| Crystal | Theory | Remark | Lowest hopping diffusion barrier [eV] |
|---|---|---|---|
| phosphorus adatom on rhodium (100) | RPBE | the same calculation in r2SCAN+rVV10 missed its lab check on barriers | 1.297 |